Crystal; Symmetry; Case; Method; Result
orthorhombic LaSrSi2; Pmc21; -; MACE-MPA-0 (machine-learned potential); lowest optical phonon at the zone centre (negative if imaginary) 82.63 cm⁻¹
fcc silver; -; -; HSE06; density of states within about 0.4 eV of the Fermi level 0.232 states/eV per atom
tetragonal NiPtGe; P4/nmm; -; PBEsol; volume 13 Å³ per atom
rhombohedral ordered Sr0.5Ca0.5O; R-3m; -4.5% (11-20) biaxial strain, out-of-plane dimension fixed; r²SCAN; calculated smallest direct gap 3.892 eV
rhombohedral CdPbAg2Cl6; R3; -; r²SCAN; "density 4.778 g/cm³; mean distance to the nearest neighbour 2.672 Å; lattice constant a 6.929 Å; lattice constant c 18.76 Å; mean distance from Ag to its 6 nearest neighbours 2.783 Å"
monoclinic CuMo; P21/m; -; r²SCAN; "electron-phonon coupling constant λ 0.341; electrons' mean free path at 300 K 8.399 nm"
rhombohedral ZnHg2MgS4; R3m; -; PET-OMAD-S (machine-learned potential); volume 23 Å³ per atom
monoclinic SnBa2F8; C2/m; -; r2SCAN+D3(BJ)-ATM; volume 18 Å³ per atom